Computed values

When SiMe2Cl2 adsorbed on bare Cu(111) (undissociated, 1.14 molecules/nm²) is calculated with r²SCAN+rVV10 (remark: at best metastable, as a reacted form is lower in r2SCAN+rVV10), the length of the shortest adsorbate-to-surface Cl-Cu bond is 2.93 Å and the largest change in silicon-chlorine bond length on adsorption is 0.013 Å.